Computed values

When ordered ScCdIn<sub>0.5</sub>Ga<sub>0.5</sub>C<sub>2</sub> (space group #121) is calculated with r²SCAN, the maximum phonon frequency at Γ (simulation cell) is 535.5 cm^-1. When the (110) surface of GdYN2 (space group P4/mmm) (4.9 Å film) is calculated with GGA-PBEsol, the surface energy is 1.00 J/m^2. When a (110)-oriented ordered Hf<sub>0.5</sub>Ti<sub>0.5</sub>N surface (space group #123) (4.4 Å film) is calculated with GGA-PBE, the WF is 2.35 eV. When Ge<sub>P</sub> in PAsO<sub>4</sub> (space group #62) (1 in 8) is calculated with r2SCAN+D3(BJ), the total spin moment per cell is 1 μB and the maximum atom-resolved spin moment is 0.668 μB. We ran PBE+D2 on a (010)-oriented PdNiGeSi surface (space group #31) (17.1 Å film) and found that its WF is 4.70 eV. We ran GGA-PBE on Si<sub>2</sub>CGe (space group #156) (remark: doubtful: it includes the strain energy of another functional's geometry) and found that its formation energy per atom is 0.36 eV atom⁻¹. We ran PBE+D3 on a (110) film of MgAu (about 9 Å thick) and found that its WF is 3.94 eV. We ran DFT-LDA on a (001) surface slab of TiSi (about 10 Å thick, with Al for the outermost Si) and found that its average distance from each atom to its closest neighbor is 2.462 Å, its thickness between the outermost atoms is 9.554 Å and its distance from a substituent to the closest unsubstituted atom of the slab is 2.480 Å. We ran rev-vdW-DF2 on Fe<sub>W</sub> (next to 6 Se) in ordered WS<sub>0.5</sub>Se<sub>1.5</sub> (space group #156) (25% Fe) and found that its lattice parameter a is 3.263 Å, its lattice parameter c is 12.72 Å, its average nearest-neighbor distance at the 6-coordinate dopant site is 2.395 Å and its relative change in volume per atom is -1.829 %. When Bi<sub>I</sub><sup>×</sup> in AgBiAsI (space group #160) (28-atom cell, from the pure elements) is calculated with PW91 (remark: doubtful: it includes the strain energy of another functional's geometry), the defect formation enthalpy ΔH<sub>f</sub> is 1.85 eV. We ran r²SCAN on Zr<sub>Hf</sub> (site 1 of 3) in Hf<sub>5</sub>TiN<sub>6</sub> (space group #123) (20% Zr) and found that its density of states within about 0.4 eV of the Fermi energy is 0.326 states/eV per atom. When Ni (Fm-3m) is measured, the saturation moment per atom is 0.6 μB (bulk). When Ni is calculated with PW91, the net magnetic moment μ is 0.60 μB per atom. When a (111)-oriented Pd<sub>3</sub>In surface (space group #221) (9.1 Å film) is calculated with GGA-PBE, the WF is 4.67 eV. When Sn2SiGeO8 (space group Pmmm) is calculated with SevenNet-0+D3(BJ) (machine-learned potential), the arithmetic mean of the Voigt and Reuss shear moduli is 103.1 GPa, the E<sub>VRH</sub> is 266.6 GPa, the maximum phonon frequency at Γ (simulation cell) is 866.5 cm^-1, the Poisson's ratio (Voigt–Reuss–Hill average) is 0.293, the speed of sound (longitudinal, polycrystalline) is 7.623 km/s and the speed of sound (shear waves, polycrystal) is 4.125 km/s. When In<sub>8</sub>Al<sub>3</sub>GaP<sub>12</sub> (space group #1) is calculated with PBE+D4 (remark: doubtful: it includes the strain energy of another functional's geometry), the formation energy per atom is -0.31 eV atom⁻¹. When Sn<sub>Se</sub><sup>×</sup> (next to 3 Bi and 3 Sb) in SnBiSbSe<sub>4</sub> (space group #160) (28-atom cell, from the pure elements) is calculated with rev-vdW-DF2, the defect formation enthalpy ΔH<sub>f</sub> is 1.73 eV. When 1T-Nb2CS2 (space group P-3m1) is calculated with PBE+rVV10L (remark: doubtful: it includes the strain energy of another functional's geometry), the formation energy per atom is -0.92 eV atom⁻¹. When ordered W<sub>0.5</sub>Mo<sub>0.5</sub>Ge<sub>0.5</sub>Si<sub>1.5</sub> (space group #38) is calculated with GGA-PBE (remark: doubtful), the density of states within about 0.2 eV of the Fermi energy is 0.108 states/eV per atom. We ran PBE+D3(BJ) on a two-dimensional structure of VSnSe<sub>4</sub> (space group #12) (1 layer) and found that its formation energy per atom is -0.33 eV atom⁻¹. When TiTaCAl (space group R3m) is calculated with GGA-PBE, the formation energy per atom is -0.62 eV atom⁻¹. We ran DFT-LDA on ordered Si<sub>0.5</sub>Ge<sub>0.375</sub>Sn<sub>0.125</sub> (space group #156) and found that its density of states within about 0.4 eV of the Fermi energy is 0.105 states/eV per atom. We ran r2SCAN+D3(BJ) on ZrNBr (space group Pmmn) (remark: doubtful) and found that its electron effective mass is 0.50 m0. We ran GGA-PBEsol on V<sub>As</sub><sup>×</sup> (4-fold site) in CsCd<sub>4</sub>As<sub>3</sub> (space group #166) (32-atom cell) and found that its density of states within about 0.4 eV of the Fermi energy is 0.130 states/eV per atom. We ran RPBE on a two-dimensional structure of Hf<sub>3</sub>S<sub>2</sub>Se<sub>2</sub>Te<sub>2</sub> (remark: doubtful) and found that its WF is 4.74 eV. We ran PBE0@PBE on MgCd2Se3 (space group P3m1) and found that its calculated largest gap near E<sub>F</sub> is 2.475 eV and its calculated HOMO-LUMO energy gap ΔE<sub>HL</sub> is 2.475 eV. We ran GGA-PBEsol on PbSbS<sub>2</sub>Br (space group #12) and found that its calculated minimum direct energy gap is 1.293 eV. We ran GLLB-SC on Sn<sub>2</sub>PbMg<sub>3</sub>Se<sub>6</sub> (space group #12) and found that its direction-averaged hole mass m<sub>h</sub> (harmonic mean) is 0.300 m0. We ran GGA-PBE on a (010)-oriented ordered Ta<sub>0.5</sub>Nb<sub>0.5</sub>As<sub>0.5</sub>P<sub>0.5</sub> surface (space group #44) (3.4 Å film) (remark: doubtful: the gap is so narrow that the bands may be crossed or inverted) and found that its calculated energy gap is 0.10 eV. When Co<sub>Al</sub><sup>×</sup> (site 4 of 4) in CoAl<sub>7</sub> (space group #187) (32-atom cell, Al-rich) is calculated with MACE-MPA-0 (machine-learned potential), the defect formation enthalpy ΔH<sub>f</sub> is 0.23 eV. When a (100)-oriented CsSrBr<sub>3</sub> surface (space group #62) (16.8 Å film) is calculated with PBE+D4, the ionisation energy is 6.59 eV. We ran PET-OMAD-S (machine-learned potential) on InAl<sub>2</sub>P<sub>3</sub> (space group #44) and found that its average volume per atom is 21.9 Å³/atom. When L10 NiPd (space group #123) is calculated with GGA-PBEsol, the density of states within about 0.4 eV of the Fermi energy is 1.502 states/eV per atom, the spin polarization P close to the Fermi level is -56.15 %, the maximum atom-resolved spin moment is 0.766 μB, the intraband plasma frequency ω<sub>p</sub> (isotropic average) is 7.081 eV, the Drude ħω_p (ab-plane component) is 7.090 eV and the Drude plasma energy ħω_p along the c axis is 7.065 eV.